Simulation summary

DFT (r2SCAN) run on Pt4Y3Si4 (space group Immm) finished: magnetization M = 0.00 μB per atom
DFT (r2SCAN) run on Ba2MnO4 (space group I4/mmm) finished: magnetization M = 0.00 μB per atom
DFT (r2SCAN) run on TiBi7Si8O28 (space group P1) (remark: the magnetic order is undecided) finished: magnetization M = 0.02 μB per atom
optB86b-vdW run on Ge2Te3 (space group R-3m) finished: magnetization M = 0.00 μB per atom